Computed values

| Crystal | Symmetry | Functional | Energy above the convex hull [meV per atom] | Cohesive energy per atom [eV per atom] | Density [g/cm3] |
|---|---|---|---|---|---|
| LiAgZnF4 | Imma | r²SCAN | 63 | 3.64 | 4.81 |